Q: What does rSCAN give for a neutral zirconium antisite on the indium site (Zr_{In}) in ScZr₉In₂ [P4/mmm] (24-site supercell, all Δμ = 0 relative to the elemental phases) (remark: doubtful: it includes the strain energy of another functional's geometry)?
A: The energy of formation is 1.74 eV.

Task: estimate the hybrid DFT (HSE06) result for a neutral Cu-on-Ni antisite (site 2 of 4) in RhNi4CuAl6 [Amm2] (24-atom cell, from the pure elements) (remark: doubtful: it includes the strain energy of another functional's geometry).
Answer: energy of formation 0.96 eV

Q: What does PET-OMat-S (machine-learned potential) give for a neutral Ir vacancy (next to 12 Ir) in RuIr7 [Fm-3m] (32-atom cell, Ir-rich)?
A: The energy of formation is 1.80 eV.

Q: What does MACE-MPA-0 (machine-learned potential) give for a neutral missing gold atom (v_{Au}) (next to 6 Ba and 1 Pd) in Ba₆PdAu₂Ag [R3] (30-site supercell, all Δμ = 0 relative to the elemental phases)?
A: The energy of formation is 1.39 eV.

Q: What does SevenNet-l3i5+D3(BJ) (machine-learned potential) give for a neutral missing nitrogen atom (v_{N}) (site 2 of 7) in InGa₃Al₃N₇ [R3m] (42-site supercell, all Δμ = 0 relative to the elemental phases)?
A: The energy of formation is 3.24 eV.

Q: What does SevenNet-l3i5 (machine-learned potential) give for neutral aluminum in an interstitial position (Alᵢ) in HfPdSi [Pnma] (24-site supercell, all Δμ = 0 relative to the elemental phases)?
A: The energy of formation is 3.51 eV.

Task: estimate the DFT-PBEsol result for a neutral missing tungsten atom (v_{W}) (next to 6 C) in TaWCN [P-6m2] (32-site supercell, all Δμ = 0 relative to the elemental phases).
Answer: energy of formation 6.71 eV

Q: What does PET-MAD-S 1.6 (machine-learned potential) give for a neutral Na vacancy in CsNaMg2Sb2 [P4mm] (24-atom cell, from the pure elements)?
A: The energy of formation is 1.20 eV.